When V_O in a-Ga-Zn-O (Ga:Zn = 1:1) (162-atom sample no. 7) is calculated with DD-PBE0 (remark: a learned potential made the glass; not checked against measurements), the E_CBM − ε(+2/0), each charge state in its own ground-state site is 0.62 eV. When an isolated O⁰–Sb⁰ atom pair (lowest electronic state found, the interaction energy over the bare nuclei's repulsion) is calculated with scalar-relativistic r2SCAN (remark: not checked against measurements), the screening function at r = 0.5 Å is 0.0710, the screening function at r = 0.6 Å is 0.0479, the screening function at r = 0.7 Å is 0.0330, the screening function at r = 0.8 Å is 0.0233, the screening function at r = 0.9 Å is 0.0166 and the screening function at r = 1 Å is 0.0115. We ran r2SCAN+rVV10 on rev-vdW-DF2 geometries on an ordered monolayer of the phosphonic acid C6H7O3P (R-PO(OH)2 → RPO3H* + ½ H2, R = phenyl) on bare W(110) (4.04 molecules per nm², 2 per cell) (remark: not checked against measurements) and found that its grafting energy per molecule from the vapour onto the ungrafted surface (favourable when negative) is -3.27 eV and its bare-substrate work function is 5.02 eV. We ran r2SCAN + dilute-defect thermodynamics with r2SCAN vibrations on antisite–interstitial pair (Al_Pd + Pd_i) in PdAl (#198) (lowest such form found) (remark: not checked against measurements) and found that its log10 of the equilibrium defect concentration per lattice site at 400 °C in the stoichiometric crystal is -24.4, its log10 c_eq (per lattice site) at 400 °C, Al-rich by 0.2 at.% is -20.3 and its log10 c_eq (per lattice site) at 400 °C, Pd-rich by 0.2 at.% is -28.5.